Calculated properties

- perovskite sodium magnesium hydride: r²SCAN calculated least direct gap 4.14 eV